Computed values

compound & symmetry & theory & remark & result \\
\hline
SrCa2Zn4 & Immm & r²SCAN & - & modulus of elasticity in shear 11.6 GPa; Young's modulus (Y) 31.3 GPa; Poisson coefficient 0.35; ρ 3.96 g/cc; bulk modulus 33.4 GPa; universal anisotropy index (5G_V/G$_{R}$ + K$_{V}$/K$_{R}$ − 6) 1.9 \\
Ca$_{2}$Os$_{3}$B$_{5}$ (calcium osmium boride) & C2 & r²SCAN & - & average atomic basin volume of calcium from Bader analysis 13.7 Å³; average atomic basin volume of osmium from Bader analysis 20.9 Å³; average atomic basin volume of boron from Bader analysis 10.0 Å³ \\
TiCr$_{2}$Ni$_{9}$ intermetallic & P4/mmm & r²SCAN & - & net magnetic moment μ 0.4 μB/atom \\
Tl$_{2}$MnFeCl$_{6}$ (thallium manganese iron chloride) & C2/m & r²SCAN+U+rVV10 & - & magnetic moment on the manganese atom 4.43 μ_B; magnetic moment on the iron atom -3.56 μ_B \\
CaMg$_{4}$Pd$_{2}$ intermetallic & P4$_{2}$/mnm & r²SCAN & - & ħω_p (intraband, unscreened) 5.59 eV; smallest eigenvalue of the unscreened plasma frequency tensor 5.32 eV; lowest plasmon energy 10.24 eV; plasmonic figure of merit −ε′/ε″ at 633 nm 1.5; α$_{s}$ (opaque sample) 24 %; daylight transmittance of a 10 nm film 39 % \\
Li$_{6}$CrH$_{8}$ (lithium chromium hydride) & Fm-3m & r²SCAN & - & average volume per atom 9 Å3/atom \\
MgZrMo intermetallic & P4/nmm & r²SCAN & - & ε$_{2}$ at 3 eV excluding the intraband (Drude) term 19; ε$_{2}$ at 5 eV excluding the intraband (Drude) term 7.9 \\
Sr$_{2}$Au$_{2}$Sb (strontium gold antimonide) & Immm & r²SCAN+rVV10 & metallic, and in good metals electrons carry most of the heat & B/G ratio 2.93; longitudinal elastic wave velocity (v$_{l}$) 3.07 km/s; S-wave velocity V$_{S}$ 1.49 km/s; Debye sound velocity v$_{D}$ 1.67 km/s; Debye temperature T$_{D}$ 166 K; minimum lattice thermal conductivity 0.37 W m⁻¹ K⁻¹ \\
C$_{17}$H$_{19}$IN$_{2}$O & P-1 & r²SCAN+rVV10 & - & 2p orbital population per C atom (occupied states) 2.8; VBM-referenced center of mass of the occupied C 2p partial DOS -5.38 eV; 1s orbital population per H atom (occupied states) 0.7; VBM-referenced center of mass of the occupied H 1s partial DOS -5.83 eV; 2p orbital population per O atom (occupied states) 4.6; VBM-referenced center of mass of the occupied O 2p partial DOS -3.57 eV \\
C$_{26}$H$_{32}$N$_{2}$O$_{8}$ & P-1 & r²SCAN+rVV10 & - & hole eff. mass (6° from c) 12 m₀ \\
WCe$_{3}$O$_{6}$Cl$_{3}$ & P6$_{3}$/m & HSE06 & - & computed band gap 2.9 eV \\
Ti$_{8}$MnGe$_{2}$ (titanium manganese germanide) & Immm & r²SCAN & - & Ge quadrupolar coupling magnitude 14.6 MHz; highest pure quadrupole resonance frequency of germanium 2.26 MHz \\